r2SCAN meta-GGA predicts that monoclinic ordered Hf0.25Zr0.5Ti0.25N in No. 10 has a Ti–N nearest-neighbor distance of 2.20 Å, a Hf–N nearest-neighbor distance of 2.22 Å and a Zr–N nearest-neighbor distance of 2.27 Å.

r2SCAN meta-GGA predicts that monoclinic Mg2 O8 Rh3 in No. 12 has a Rh–O nearest-neighbor distance of 1.94 Å and a Mg–O nearest-neighbor distance of 2.00 Å.

r2SCAN+rVV10 gives monoclinic C3H4F3NO in No. 14 a H–N nearest-neighbor distance of 1.03 Å, a C–H nearest-neighbor distance of 1.09 Å, a C–O nearest-neighbor distance of 1.24 Å and a C–F nearest-neighbor distance of 1.34 Å.

r2SCAN meta-GGA gives monoclinic Ca2 In1 Ir1 O6 in No. 14 an Ir–O nearest-neighbor distance of 1.92 Å, an In–O nearest-neighbor distance of 2.14 Å and a Ca–O nearest-neighbor distance of 2.30 Å.

r2SCAN meta-GGA gives monoclinic Co1 P3 W2 in No. 12 a Co–P nearest-neighbor distance of 2.23 Å and a W–P nearest-neighbor distance of 2.41 Å.

r2SCAN meta-GGA gives LaRuGe2Si in I4mm a Ru–Si nearest-neighbor distance of 2.29 Å, a Ru–Ge nearest-neighbor distance of 2.45 Å and a La–Si nearest-neighbor distance of 3.21 Å.

r2SCAN+rVV10 gives tetragonal As2 Sb1 Sn4 in No. 121 a Sn–As nearest-neighbor distance of 2.70 Å and a Sn–Sb nearest-neighbor distance of 2.93 Å.

r2SCAN meta-GGA gives cubic Al2 Hf1 in No. 227 an Al–Al nearest-neighbor distance of 2.63 Å and a Hf–Al nearest-neighbor distance of 3.08 Å.